orthorhombic Mg2Cd3S4Se (space group Imm2), +1.5% biaxial strain in the (001) plane | r²SCAN | strain energy per atom: 1.619 meV atom⁻¹ | average in-plane stress (tensile positive): 0.679 GPa
rhombohedral SrPdH6 (space group R-3m), -2.25% uniaxial strain along [0001] | WC | strain energy per atom: 0.825 meV atom⁻¹ | applied uniaxial stress (σ > 0 for tension): -1.228 GPa